First-principles data

clean (0001)-oriented α-Al2O3 surface, surface O atom (bonded to 3 Al, and to Al of the adsorbate; 0.2 Å below the adsorbate-free surface's top heavy atom; one of 3 alike) beside intact adsorbed AlMe3, adsorption density 0.73 nm⁻² by r²SCAN on r²SCAN+rVV10 geometries (remark: at best metastable, as a reacted form is lower) => net Bader charge of the oxygen atom in the ground state -1.69 e, final-state partial charge on O from Bader analysis, including the charge of the core hole -0.98 e